crystal & space group & theory & remark & mean electron mass [m_e] \\
\hline
Na2PtI6 & R-3 & r2SCAN+D3(BJ) & - & 1.59 \\
Ca2BiF & P21/c & GGA-PBEsol & - & 0.13 \\
ordered InP0.4As0.6 & I-4m2 & r²SCAN & - & 0.03 \\
CaSiO3 & Cmcm & WC & - & 0.67 \\
LaSc3Al4O12 & Im-3m & mBJ & - & 0.98 \\
GaPTe2Se2 & P1 & r²SCAN & - & 0.64 \\
LiNbFeSn & F-43m & GGA-PBEsol & - & 0.41 \\
Ca2MgS3 & Immm & r²SCAN & doubtful & 0.44 \\
ordered Ba0.5Sr0.25Ca0.25Se0.75S0.25 & P1 & GGA-PBEsol & - & 0.39 \\
NaTePO5 & P-1 & PBEsol+D3(BJ) & - & 1.30 \\
Ag2Al6As3PTe4 & Fmm2 & r²SCAN & - & 0.39 \\
ordered FrBr0.2Cl0.2I0.6 & Cm & SOGGA & - & 0.31 \\